Calculated properties

## BaCu(SeO3)2 in C2/c, (201) surface, ending in half a plane of Ba over SeO, from the bulk band edges
hybrid DFT (HSE06) results
ionization potential: 6.52 eV

## rhombohedral Bi3ScO6(11-20) slab in #148, Bi termination above O, from the bulk band edges
hybrid DFT (HSE06) results
ionization potential: 5.28 eV

## scottyite (BaCu2Si2O7), (001)-oriented surface, 2 O termination above BaO2 (out of BaSi2O2), O, 2 Si (out of BaSi2O2) and 2 Cu, from the bulk band edges
DFT (r2SCAN) results
ionization potential: 6.85 eV

## Aurivillius-phase strontium bismuth tantalate(110) slab in #36, O termination above BiO and TaO, from the bulk band edges
hybrid DFT (HSE06) results
ionization potential: 7.44 eV

## monoclinic Ag2TeSeS2(11-1) slab in #9, 0.5 Ag (out of AgSe) termination above S, from the bulk band edges
r2SCAN+rVV10 results
ionization potential: 5.43 eV

## monoclinic boron disulfide (BS2) in #14, (10-1)-oriented surface, S (out of BS) termination above 2 S, B (out of BS), S, B, B, S and BS, from the bulk band edges
hybrid DFT (HSE06) results
ionization potential: 6.43 eV

## tetragonal Ba2Ca2BiSbS(112) slab in #107, half a layer of S termination above Bi, from the bulk band edges
r2SCAN+rVV10 results
ionization potential: 4.15 eV

## orthorhombic barium germanate(100) slab, Ge termination above Ba2O6, from the bulk band edges
hybrid DFT (HSE06) results
ionization potential: 6.96 eV

## kyanite-type Al2GeO5(010) slab, Al2O4 termination above AlGe2O4, from the bulk band edges
DFT (r2SCAN) results
ionization potential: 7.40 eV

## Ba3InCl3F6 in P63/m, (11-20) surface, ending in Cl over BaCl and BaF2, from the bulk band edges
DFT (r2SCAN) results
ionization potential: 6.93 eV

## monoclinic KLYF (KLiYF5) in #14, (100)-oriented surface, KF termination above F, from the bulk band edges
hybrid DFT (HSE06) results
ionization potential: 9.33 eV

## monoclinic YRuO4(10-1) slab in #14, 2 O termination above O, from the bulk band edges
DFT (r2SCAN) results
ionization potential: 6.74 eV